Simulation summary

Ti solute atom at the [1$\bar{1}$0]-axis Σ11 symmetric tilt CSL boundary on the (113) plane of fcc Ir (solute swapped for an Ir atom 1.3 Å from the plane of the boundary, one per 0.86 nm² of boundary area) was studied in r2SCAN (remark: this method missed its lab check), where its E$_{seg}$ vs. substitutional solute in bulk Ir (E$_{seg}$ < 0: segregation favored) equals 0.01 eV.